Calculated properties

* Bi₃AsS₃ (space group P2₁/m, No. 11): SOGGA heat of formation -0.2 eV atom⁻¹
* C15 UMn₂: DFT (r2SCAN) (remark: doubtful) heat of formation 0.0 eV atom⁻¹
* intermetallic Mg₆Co₂Ag (space group P3̄m1, No. 164): DFT (r2SCAN) heat of formation 0.1 eV atom⁻¹
* Cd2SnSSe2 (space group P-3m1): DFT (r2SCAN) heat of formation -0.6 eV atom⁻¹
* CaAg₂SnSSe₃ (space group P1, No. 1): MACE-MPA-0 (machine-learned potential) heat of formation -0.7 eV atom⁻¹
* intermetallic CsLiInBi (space group R3m, No. 160): DFT (r2SCAN) heat of formation -0.4 eV atom⁻¹
* strontium copper oxide (SrCuO₂) (space group Cmmm, No. 65): DFT (r2SCAN) heat of formation -1.9 eV atom⁻¹
* PrGaO3 (space group Pm-3m): MACE-MPA-0 (machine-learned potential) heat of formation -2.7 eV atom⁻¹
* scheelite-type SrZnF₄: SOGGA (remark: doubtful: it includes the strain energy of another functional's geometry) heat of formation -3.1 eV atom⁻¹
* intermetallic SrLi₂Ni (space group Cmcm, No. 63): SOGGA heat of formation 0.1 eV atom⁻¹
* intermetallic Ni₄Au₃ (space group I4/mmm, No. 139), FM state: r2SCAN-L (remark: doubtful: it includes the strain energy of another functional's geometry) heat of formation 0.1 eV atom⁻¹
* Cd4MgSTe4 (space group R3m): DFT (PBEsol) heat of formation -0.5 eV atom⁻¹
* beta-quartz SiO₂: DFT (PBEsol) heat of formation -2.8 eV atom⁻¹; vs expt.: SiO2 (α-quartz): formation enthalpy = -910.7 kJ/mol, or -3.146 eV/atom (298 K, assessed for consistency with phase equilibria)
* lanthanum scandium aluminum oxide (La₂ScAlO₆) (space group C2/m, No. 12): hybrid DFT (HSE06) heat of formation -3.5 eV atom⁻¹
* intermetallic Ni₇Cd (space group Fm3̄m, No. 225): MACE-MPA-0 (machine-learned potential) heat of formation 0.1 eV atom⁻¹
* TiSn4S8Se2 (space group C2/m): r2SCAN+D3(BJ) heat of formation -0.7 eV atom⁻¹